Calculated properties

With SevenNet-l3i5 (machine-learned potential), we obtain for Bi1 Sb5 Se1 Te5 [P3m1] (remark: doubtful: it includes the strain energy of another functional's geometry) an energy of mixing from Bi6Te5Se and Sb6Te5Se in the P3m1 structure of 10.47 meV/atom.